formula, symmetry, method, result
O₈Sr₂Zr₃, "C2/m, monoclinic", r2SCAN, electron effective mass at 6° from the c axis 0.80 m_e; me* along b 1.5 m_e; effective electron mass at 6° to the a* axis 3.3 m_e
Br₅CuKPu, "C2/c, monoclinic", r2SCAN+rVV10, effective valence band density of states (300 K) 2.9e+20 cm⁻³; E(VB) − E(VB−1) in the spin channel of the valence-band maximum 0.00 eV; depth of the opposite-spin valence-band top below the VBM 0.15 eV
C₁₄H₉Cl₂N, "P1̄, triclinic", r2SCAN+rVV10, conduction-band effective mass 12.00 m_e
C₁₁H₁₂N₄, "C2/c, monoclinic", r2SCAN+rVV10, cell volume per atom 9 Å3/atom
InMgSe₅Sn₂, "Cmc2₁, orthorhombic", r2SCAN+rVV10, 4p-projected electron count per Se site in the occupied bands 4.6; barycentre of the filled part of the Se 4p band referenced to the Fermi energy -2.45 eV
K₂Cu(C₂O₄)₂·4H₂O, "P2₁/c, monoclinic", r2SCAN+rVV10, bulk modulus 26 GPa
V(PO4)(OH), C2/c, r2SCAN+U, mh* along [101] 3.9 m_e
ordered MgW₀.₅Mo₀.₅O₃, "P1, triclinic", r2SCAN+U shifted to the HSE06 gap, RI (long-wavelength limit) 2.27; electronic part of the relative permittivity (εel) 5.16; real refractive index (589 nm) 2.50; birefringence in the long-wavelength limit 0.043; birefringence value (Δn) at λ = 589 nm 0.267; optical absorption edge at 1 μm⁻¹ (direct transitions only) 1.59 eV
RuS₆Ta₃, "P6₃22, hexagonal", r2SCAN, principal EFG component Vzz at the Ru site 3.47 ×10²¹ V/m²; EFG asymmetry (Ru) 0.00; absolute value of the nuclear quadrupole coupling constant of ruthenium 38.6 MHz; highest NQR transition frequency for Ru 11.6 MHz; principal EFG component Vzz at the S site 4.94 ×10²¹ V/m²; EFG asymmetry (S) 0.14
ordered Cs₀.₅K₀.₅Cl, "R3̄m, rhombohedral", r2SCAN+rVV10, energy above the convex hull 31 meV per atom; cohesive energy per atom 3.36 eV atom⁻¹; crystal density 2.84 g/cm3
AuLaNi₂, "Pmma, orthorhombic", r2SCAN, average volume of lanthanum atoms by Bader partitioning 20.6 Å³; average volume of nickel atoms by Bader partitioning 12.8 Å³; average volume of gold atoms by Bader partitioning 25.1 Å³
InS₄Sc₂, "Fd3̄m, cubic", r2SCAN, elastic stiffness C11 83.1 GPa; elastic stiffness C12 45.8 GPa; elastic stiffness C44 22.1 GPa
As₂CaO₆, "P6₃/mcm, hexagonal", r2SCAN, principal EFG component Vzz at the Ca site -3.16 ×10²¹ V/m²; EFG asymmetry (Ca) 0.00; absolute value of the nuclear quadrupole coupling constant of calcium 3.11 MHz; highest NQR transition frequency for Ca 0.667 MHz; principal EFG component Vzz at the As site 1.34 ×10²¹ V/m²; EFG asymmetry (As) 0.00
Ga₇La₂Pt, "P4mm, tetragonal", r2SCAN, 4s-projected electron count per Ga site in the occupied bands 1.0; barycentre of the filled part of the Ga 4s band referenced to the Fermi energy -6.74 eV; 4p-projected electron count per Ga site in the occupied bands 2.0; barycentre of the filled part of the Ga 4p band referenced to the Fermi energy -3.54 eV
Mn₃S₃Se, "I4̄3m, cubic", r2SCAN, computed Eg (insulating spin channel) 1.21 eV
BiF₇Tl₄, "C2/m, monoclinic", r2SCAN+rVV10, valence-band density-of-states effective mass 6.0 m_e; effective valence band density of states (300 K) 3.7e+20 cm⁻³; ΔE(VB1–VB2) 0.14 eV
Cu₂SrY, "P4/mmm, tetragonal", r2SCAN, average interband ε₂ between 800 and 2500 nm 23
Ca₂Hg, "Pnma, orthorhombic", r2SCAN, ρ × λ (worst axis) 33.7 ×10⁻¹⁶ Ω m²
C6H15AgF6N3P, P-1, r2SCAN+rVV10, electron effective mass mn* (density of states) 1.8 m_e; effective density of states in the conduction band at 300 K 6e+19 cm⁻³; spacing of the two lowest CBs 0.54 eV; valence-band hole effective mass 2.7 m_e; valence-band density-of-states effective mass 6.5 m_e; effective valence band density of states (300 K) 4.1e+20 cm⁻³
Ba₃CeNp₂O₉, "P3̄m1, trigonal", r2SCAN+U, computed smallest valence-to-conduction band separation at the same k-point 1.21 eV; bandgap calculated with spin–orbit coupling (SOC) 1.01 eV
CdPtSr, "Pnma, orthorhombic", r2SCAN, unscreened Drude plasma energy 4.01 eV; minimum Drude plasma frequency over polarization directions 3.75 eV; lowest volume plasmon energy Ep 6.68 eV; LSPR quality factor −ε′/ε″ (λ = 633 nm) 0.18; percentage of solar radiation absorbed by an opaque slab 44 %; light transmittance τv of a 10 nm layer 34 %
CaMnTe₂, "P3̄m1, trigonal", r2SCAN+rVV10, energy above the convex hull 60 meV per atom; cohesive energy per atom 3.86 eV atom⁻¹; crystal density 5.16 g/cm3; SOC-corrected formation energy -1.178 eV atom⁻¹
Cs₃NpSe₆U₂, "C2/m, monoclinic", r2SCAN+rVV10, N(EF) 0.093 per eV per atom
KAlBr4, Pnna, r2SCAN+rVV10, conduction-band effective mass 0.40 m_e